First-principles data

With DFT-HSE06, we obtain for BiSb2Se3 (space group P3m1) (using the BiSb2Te3 cell parameters) a calculated band gap of 0.00 eV.
With SevenNet-l3i5 (machine-learned potential), we obtain for yttrium gallium nitride (YGaN2) (space group P-4m2) a lowest optical phonon at the zone centre (negative if imaginary) of 158.4 cm⁻¹.
With DFT-PBEsol, we obtain for SnSiO4 (space group Cmmm) (ε_biax = +0.5% in the (001) plane) a volume of 10.0 Å³/atom.
With DFT-PBEsol, we obtain for V3GeN (space group Cmcm) (at 7.5 GPa) a density of states within about 0.2 eV of the Fermi level of 0.719 states/eV per atom.